Y2Ni6AlTl3 [C2/m] by TM (remark: doubtful: it includes the strain energy of another functional's geometry) → energy of mixing from YNi3Al2 and YNi3Tl2 in the Cmmm structure 9.055 meV/atom